Computed values

When Bi_Zr in monoclinic HfZrO4 (HZO) (#4) (ordered phase of the alloy) is calculated with DD-RSH-CAM, the dNN(Bi–O) at q = +1 is 2.03 angstrom, the magnitude of the Bi displacement from its lattice site for defect charge +1 is 0.05 angstrom, the dNN(Bi–O) at q = -1 is 2.19 angstrom and the magnitude of the Bi displacement from its lattice site for defect charge -1 is 0.10 angstrom. We ran RPBE//rev-vdW-DF2 on the reaction C2H4* → 2 CH2* on Al/Co-terminated CoAl(110) (remark: not checked against measurements) and found that its reaction energy with each species adsorbed separately is 0.71 eV. When Ir_i in alpha-gallium nitride (μ_tot(q = +2) = 1 μB, μ_tot(q = +1) = 0 μB) is calculated with DFT-HSE06 (remark: one charge is never the lowest (negative U); such barriers missed their lab check, and real ones can be far lower), the classical barrier to electron trapping by the defect in charge state +2, from configuration-coordinate curves is 0.99 eV, the Marcus barrier for electron capture in charge state +2 is 1.16 eV, the classical barrier for hole capture at charge state +1 (configuration-coordinate diagram) is 0.08 eV and the Marcus hole-capture barrier, q = +1 is 0.05 eV. When polar orthorhombic HfO2 (space group Pca2_1) with 3.12% of the cations replaced by La and 3.12% by Ta (stress-free, Hf30LaTaO64 SQS supercell, one configuration) is calculated with DFT-PBEsol (remark: not checked against measurements), the a-axis lattice parameter is 5.242 angstrom, the cell length b is 5.036 angstrom and the lattice parameter c is 5.059 angstrom.